First-principles data

formula  symmetry  functional  As 4p electron count per atom (filled states)  centroid of the occupied As 4p PDOS (EF = 0) [eV]
NbCoAs2  Pnma  r2SCAN  3.5  -4.16